First-principles data

| Compound | Space group | Case | Method | Remark | Theoretical bandgap [eV] | measured |
|---|---|---|---|---|---|---|
| SiZrTi2O8 | P422 | - | HSE06 | - | 2.4 | - |
| Ag2Pd6B | Fm-3m | - | SCAN | - | 0.0 | - |
| Mg2Cd4SeTe5 | Cm | - | LDA | - | 1.1 | - |
| Co4WNb5 | P4/mmm | -0.75% uniaxial strain along [001] | HISS | - | 0.0 | - |
| Al3Ga3Sb2PAs3 | Cm | - | GW (G0W0 from r2SCAN) | - | 1.6 | - |
| Si4H8N2S2 | C2/c | - | HSE06 | - | 4.3 | - |
| Ba3SSe2 | Immm | - | HSE06 | - | 2.9 | - |
| Fe2RuSr3O9 | P4/mmm | - | PBEsol+SOC | - | 0.0 | - |
| Sc4BAs2 | I4/mmm | - | SCAN+rVV10 | - | 0.0 | - |
| Bi2Si3O9 | P63/m | +1.2% uniaxial strain along [1-100] | HSE06 | - | 5.1 | - |
| TaCo5Al4 | P4/mmm | at 12 GPa | PBEsol+DMFT | - | 0.0 | - |
| CuPd5 | P-6m2 | - | HSE06 | - | 0.0 | - |
| Cu2RuFeO8 | I-4 | - | PBEsol | - | 0.0 | - |
| In4CuAu4 | I-42m | - | HSE06 | - | 0.0 | - |
| InAsS3Se | P1 | - | DD-RSH-CAM | - | 3.2 | - |
| WMo3Se8 | P-6m2 | -1% biaxial strain in the (0001) plane | GW (G0W0 from r2SCAN) | - | 1.3 | - |
| AuCu5Sn6 | P-3m1 | - | LDA | - | 0.0 | - |
| PtSnTiSe6 | P312 | - | B3LYP | - | 1.2 | - |
| KB2SbO6 | R-3 | - | HSE06 | - | 5.5 | - |
| Sn2As2Se5 | P-3m1 | +1.5% shear strain between [1-100] and [0001] | HSE06+D3 | - | 0.3 | - |
| AlNaSe2 | I-42d | +1.6% uniaxial strain along [110], other dimensions held | HSE06 | - | 3.6 | - |
| NiPtSr2O6 | R-3 | - | HSE06 | - | 0.7 | - |
| NbVO5 | P4/nmm | - | HSE12 | - | 3.5 | - |
| NbSnPtTe6 | R3 | +2% biaxial strain in the (0001) plane, other dimensions held | HISS | - | 0.0 | - |
| ordered Al0.5Ga0.5Se | Cm | on the lattice of AlGaTe2 | r2SCAN+D3(BJ) | - | 0.7 | - |
| CH3N3O2Se | P-1 | at 4 GPa | HSE06+D3(BJ) | - | 4.9 | - |
| GdCN2F | Cmcm | on the lattice of LaCN2F | HSE06 | - | 4.0 | - |
| Fe3Rh | Pmmn | - | HSEsol | doubtful: it relaxed to a cell whose proportions differ from the given one's by over 8% | 0.0 | - |
| rock-salt cadmium oxide | - | -0.8% biaxial strain in the (001) plane | HSE06 | doubtful | 0.9 | unstrained CdO (rock-salt, Fm-3m): band gap 0.8 eV (298 K, indirect) |
| C4Se6 | P21/c | - | PBEsol+D3 | - | 1.2 | - |
| CZTS | Pm | - | HSE06 | - | 0.4 | - |
| CoCuC4N4Se4 | I-4 | - | HSE06 | doubtful | 0.3 | - |